Sc4ZrTiO2 in P-3m1, 2/2 superlattice
functional: r2SCAN
density: 4.346 g/cc
average nearest-neighbor distance ⟨dNN⟩: 2.464 Å
cell length a: 3.162 Å
unit cell dimension c: 30.97 Å
average bond length from Zr to its 12 closest atoms: 3.198 Å
average bond length from Ti to its 12 closest atoms: 3.098 Å

BaNiPdGa in P2/m, 1 + 1 superlattice
functional: r2SCAN
electronic density of states near the Fermi level (within about 0.4 eV): 0.526 states/eV per atom

ZrPt in Cmcm
functional: MACE-MPA-0 (machine-learned potential)
heat of formation: -1.08 eV atom⁻¹
experiment: formation enthalpy -190 kJ/mol, or -0.99 eV/atom

Hf8VMo in P2/m, 1/1 superlattice
functional: BEEF-vdW
electronic density of states near the Fermi level (within about 0.4 eV): 1.071 states/eV per atom
spin polarisation near the Fermi level: -8.35 %
largest local magnetic moment (spin contribution): 1.525 μB

In2BrCl in Pmmm, 3 + 3 superlattice
functional: r2SCAN
remark: doubtful
hole eff. mass (directional harmonic avg.): 0.260 m_e

Hf2ZnN in Cmcm
functional: PET-OMat-S (machine-learned potential)
heat of formation: -1.06 eV atom⁻¹

Ti4Cu3Ni3 in Cmme, 2 + 2 superlattice
functional: r2SCAN
remark: doubtful: it includes the strain energy of another functional's geometry
heat of formation: -0.25 eV atom⁻¹

Sr2Pt6BC in P4mm, 1 + 1 superlattice
functional: r2SCAN
heat of formation: -0.49 eV atom⁻¹

TaS2, 2D sheet, bilayer, one layer rotated by 180°, S directly above S
functional: LDA
electronic density of states near the Fermi level (within about 0.2 eV): 0.782 states/eV per atom

InGaAl2Sb4 in P222
functional: HSE06
remark: doubtful: it includes the strain energy of another functional's geometry
heat of formation: 0.02 eV atom⁻¹

LiPdCu6 in P4/mmm, 1/1 superlattice
functional: PBEsol
volume per atom: 11.8 Å³/atom

LaAuIn3 in I4mm
functional: PET-OMAD-S (machine-learned potential)
G_VRH: 16.26 GPa
Hill Young's modulus EH: 44.88 GPa
C11: 79.17 GPa
C12: 60.23 GPa
C13: 47.58 GPa
C33: 90.88 GPa